Simulation summary

crystal	functional	remark	transition-state energy relative to the separately adsorbed reactants [eV]
reaction CH3NC(CH3)O* + O* → CH3C(O)NCH2* + OH* on the Ru(0001) surface	optB88-vdW//rev-vdW-DF2	the same calculation in rev-vdW-DF2 missed its lab check	1.51
reaction between surface-bound ZnF and H that leaves Zn and HF adsorbed on the (110) plane of molybdenum	optB88-vdW//rev-vdW-DF2	the same calculation in rev-vdW-DF2 missed its lab check; probably too high; only an estimate, as no saddle converged	1.64